A Ge-on-Al substitution (next to 6 Al, 2 Pt and 6 Rh) in monoclinic Rh5PtAl6 (C2/m) (1 in every 18 substituted) was studied in BEEF-vdW, where its DOS near EF (about ±0.4 eV) equals 0.341 states/eV per atom.

Within GGA-PBEsol, tetragonal Nb4Ru5Zn (P4/mmm) is found to have a cell volume per atom of 15.0 Å³ per atom.

Within vdW-DF3-opt1, monoclinic ZrO2 (010) (C2/m) (7.4 Å thin film) (remark: doubtful: it includes the strain energy of another functional's geometry) is found to have a surface energy per unit area of 1.57 J/m2. Experiment gives ZrO2 (monoclinic, P21/c) a mean surface energy of 2.9 J/m² (surface enthalpy, hydrated surface, averaged over facets, calorimetry on nanoparticles).

rhombohedral Ti4Ir2Co (10-11) (R-3m) (10.9 Å thin film) was studied in r²SCAN (remark: doubtful), where its DOS near EF (about ±0.2 eV) equals 0.724 states/eV per atom, its spin polarisation near the Fermi level equals 2.95 % and its maximum spin magnetic moment on a single atom equals 1.479 μB.

tetragonal Mg2Hf2Ti (I4/mmm) was studied in r²SCAN, where its cell parameter a equals 3.022 Å and its c lattice constant equals 23.25 Å.

orthorhombic MoPt6Ni5 (Immm) was studied in GGA-PBEsol, where its formation energy equals -0.17 eV/atom.

orthorhombic CsNa2F3 (Immm) was studied in r²SCAN, where its formation energy equals -2.89 eV/atom.

triclinic Cu3NiV4O14 (P1) was studied in HSEsol, where its hole conductivity effective mass (directional harmonic mean) equals 1.889 mₑ, its maximum spin magnetic moment on a single atom equals 1.713 μB and its mixing energy relative to Cu2V2O7 and Ni2V2O7 in the C2/c structure equals 0.904 meV atom⁻¹.

Ti2MoCu (P4/mmm) was studied in WC, where its DOS near EF (about ±0.4 eV) equals 0.977 states/eV per atom.

Within rev-vdW-DF2, a sheet of trigonal InSiTe3 (P-31m) (1 ML) is found to have a cleavage energy Ecl of 0.29 J/m2.

Within GGA-PBEsol, tetragonal Ba5Ga (110) (P4/mmm) (8.8 Å thin film) is found to have a surface energy per unit area of 0.39 J/m2.

Within HSE06, a P-on-Se substitution (next to 1 Ge, 3 Li and 2 Zr) in monoclinic Li2GeZrSe4 (P2/m) (1 in every 16 substituted) (remark: doubtful: it includes the strain energy of another functional's geometry) is found to have an energy of substitution of 1.58 eV.